Computed values

| crystal | space group | functional | result |
|---|---|---|---|
| CuAuGa | Ama2 | r2SCAN | main component V<sub>zz</sub> of the EFG tensor at Cu -1.23 ×10²¹ V/m²; Cu quadrupolar asymmetry parameter η<sub>Q</sub> 0.12; abs(C<sub>Q</sub>) for Cu 6.54 MHz; frequency of the uppermost Cu NQR line 3.28 MHz; main component V<sub>zz</sub> of the EFG tensor at Ga -2.80 ×10²¹ V/m²; Ga quadrupolar asymmetry parameter η<sub>Q</sub> 0.28 |
| AgNb(PO<sub>4</sub>)<sub>2</sub> | C2/m | r2SCAN | average volume per atom 15 Å³ per atom |
| Hf<sub>2</sub>CrNi | P4/mmm | r2SCAN | electronic density of states N(E<sub>F</sub>) with SO coupling 0.82 per eV per atom; E<sub>coh</sub> with spin-orbit coupling 5.16 eV per atom |
| Fr2ThF6 | Immm | r2SCAN shifted to the HSE06 gap + spin-orbit coupling | E<sub>onset</sub> (direct absorption, α = 1/μm) 8.21 eV; calculated absorption onset relative to the band gap 0.48 eV; E<sub>onset</sub> (direct absorption, α = 10/μm) 8.79 eV; coefficient of direct absorption for 589 nm light 0.00 per μm; photovoltaic efficiency limit of a 0.5 μm film from direct optical transitions 0.0 % |
| K<sub>3</sub>YSb<sub>2</sub>O<sub>6</sub> | P-3m1 | r2SCAN | density of states effective mass for electrons 1.3 mₑ; effective density of states at the conduction band edge at 300 K 3.5e+19 cm⁻³; E<sub>CB2</sub> − E<sub>CB1</sub> 1.04 eV; hole effective mass 1.4 mₑ; DOS effective mass m*<sub>DOS</sub> (holes) 1.3 mₑ; VB effective density of states at 300 K 3.9e+19 cm⁻³ |
| Cs<sub>3</sub>Tm<sub>3</sub>PuS<sub>8</sub> | R-3m | r2SCAN+rVV10 | depth of the other spin channel's band edge below the valence band maximum 0.42 eV; E<sub>CBM</sub>(opposite spin) − E<sub>CBM</sub> 1.15 eV |
| C<sub>3</sub>H<sub>5</sub>BrCuN<sub>3</sub>S | P2<sub>1</sub>/c | r2SCAN+rVV10 shifted to the HSE06 gap | E<sub>onset</sub> (direct absorption, α = 1/μm) 3.68 eV; calculated absorption onset relative to the band gap 0.05 eV; E<sub>onset</sub> (direct absorption, α = 10/μm) 3.80 eV; coefficient of direct absorption for 589 nm light 0.00 per μm; photovoltaic efficiency limit of a 0.5 μm film from direct optical transitions 0.6 % |
| InGa<sub>5</sub> | Immm | r2SCAN | (ρλ)_max (worst transport axis) 13.7 ×10⁻¹⁶ Ω m² |
| Ca<sub>3</sub>Ni<sub>2</sub>Si<sub>4</sub>O<sub>14</sub> | C2/c | r2SCAN+U | avg. Bader vol. (Ca) 12.2 Å3; avg. Bader vol. (Ni) 7.6 Å3; avg. Bader vol. (Si) 2.8 Å3; avg. Bader vol. (O) 14.3 Å3 |
| FeNi2ZnN | P4/mmm | r2SCAN | partial DOS of Fe 3d states at E<sub>F</sub> per eV and Fe atom 0.44; partial DOS of Ni 3d states at E<sub>F</sub> per eV and Ni atom 0.51; partial DOS of Zn 3d states at E<sub>F</sub> per eV and Zn atom 0.007; partial DOS of N 2p states at E<sub>F</sub> per eV and N atom 0.15 |
| Sr<sub>8</sub>Sb<sub>5</sub>Br | I-4 | r2SCAN+rVV10 | conduction-band effective mass 0.40 mₑ |
| Bi<sub>2</sub>SnS<sub>4</sub> | C2/m | r2SCAN+rVV10 | elastic stiffness constant C<sub>11</sub> 54.6 GPa; elastic stiffness constant C<sub>12</sub> 32.9 GPa; elastic stiffness constant C<sub>13</sub> 27.7 GPa; elastic stiffness constant C<sub>22</sub> 88.0 GPa; elastic stiffness constant C<sub>23</sub> 32.6 GPa; elastic stiffness constant C<sub>33</sub> 72.1 GPa |
| Cu<sub>3</sub>OF<sub>5</sub> | P-1 | r2SCAN | average volume per atom 11 Å³ per atom |
| Lu<sub>7</sub>YO<sub>12</sub> | I2<sub>1</sub>2<sub>1</sub>2<sub>1</sub> | r2SCAN | electron effective mass m<sub>e</sub>* along the a direction 0.46 mₑ; electron m* (∥ b) 0.47 mₑ; electron effective mass along the c axis 0.47 mₑ |
| TiFeNiPt | Pmmm | r2SCAN | density of electronic states at ε<sub>F</sub> 0.34 per eV per atom |
| Sc<sub>6</sub>NiAl<sub>2</sub> | P-62m | r2SCAN | Ni local moment 0.12 μB; Al local moment -0.07 μB |
| ScZrAl<sub>2</sub> | Pmmm | r2SCAN | per-atom electron population of the occupied Sc(3d) states 1.9; occupied Sc 3d band center relative to the Fermi level -1.65 eV; per-atom electron population of the occupied Zr(4d) states 3.2; occupied Zr 4d band center relative to the Fermi level -1.79 eV; per-atom electron population of the occupied Al(3p) states 2.3; occupied Al 3p band center relative to the Fermi level -2.60 eV |
| Ca2Rh3Ir2B4 | Fmmm | r2SCAN | main component V<sub>zz</sub> of the EFG tensor at Ca -2.99 ×10²¹ V/m²; Ca quadrupolar asymmetry parameter η<sub>Q</sub> 0.94; abs(C<sub>Q</sub>) for Ca 2.95 MHz; frequency of the uppermost Ca NQR line 0.572 MHz; main component V<sub>zz</sub> of the EFG tensor at B 1.02 ×10²¹ V/m²; B quadrupolar asymmetry parameter η<sub>Q</sub> 0.62 |
| low-cristobalite aluminum orthophosphate | - | r2SCAN | electron effective mass along the c axis 0.55 mₑ; electron effective mass m<sub>e</sub>* along the a direction 0.56 mₑ; electron m* (∥ b) 0.56 mₑ |
| BaRhBN | P4/nmm | r2SCAN | CIE L* 66; redness (a*) 0.00; CIE 1976 b* coordinate 5; colour coordinate C* (CIELAB) 5 |
| BaLaNi<sub>2</sub> | Amm2 | r2SCAN | CIE L* 77; redness (a*) 0.00; CIE 1976 b* coordinate -1; colour coordinate C* (CIELAB) 1 |
| Mo<sub>12</sub>NiSi<sub>3</sub> | Pmmm | r2SCAN | shear modulus of elasticity 139 GPa; Young's modulus of elasticity 354 GPa; Poisson's ratio σ 0.28; D<sub>calc</sub> 9.26 g/cm3; bulk modulus 265 GPa; universal anisotropy index A^U 0.22 |
| Bi<sub>3</sub>BS<sub>6</sub> | Cmc2<sub>1</sub> | r2SCAN | E_above_hull 73 meV/atom; energy of cohesion 3.45 eV per atom; D<sub>calc</sub> 5.91 g/cm3; heat of formation with spin-orbit effects included -0.270 eV per atom |
| GaMo<sub>4</sub>Se<sub>4</sub>S<sub>4</sub> | F-43m | r2SCAN | E_above_hull 0.0 meV/atom; energy of cohesion 4.48 eV per atom; D<sub>calc</sub> 5.76 g/cm3 |
| ordered Hf<sub>0.5</sub>Ti<sub>0.5</sub>Al<sub>3</sub> | P4/mmm | r2SCAN | avg. Bader vol. (Hf) 17.0 Å3; avg. Bader vol. (Ti) 12.3 Å3; avg. Bader vol. (Al) 16.6 Å3 |
| Ba2Pd4Sn3Ge | P-4m2 | r2SCAN | distance between the nearest palladium and germanium atoms 2.68 angstrom; distance between the nearest palladium and tin atoms 2.68 angstrom; distance between the nearest barium and tin atoms 3.53 angstrom |
| Ti<sub>6</sub>CoSe<sub>2</sub> | P-62m | r2SCAN | distance between the nearest titanium and cobalt atoms 2.39 angstrom; distance between the nearest titanium and selenium atoms 2.66 angstrom |
| Pb5Zr4TiO15 | Cm | HSE06 | calculated E<sub>g</sub> 4.0 eV |
| BaNiS<sub>2</sub> | P4/nmm | HSE06 | calculated E<sub>g</sub> 0.8 eV |
| Mn22GeC6 | P-1 | r2SCAN | avg. Bader vol. (Mn) 10.8 Å3; avg. Bader vol. (Ge) 15.2 Å3; avg. Bader vol. (C) 9.8 Å3 |
| Li<sub>2</sub>WSi<sub>2</sub>O<sub>7</sub> | P-1 | r2SCAN+U | size of the spin moment per tungsten atom with spin-orbit interaction included 0.91 μB |
| Na<sub>2</sub>SiSe<sub>4</sub> | C2/m | r2SCAN+rVV10 | E_above_hull 68 meV/atom; energy of cohesion 3.35 eV per atom; D<sub>calc</sub> 3.52 g/cm3 |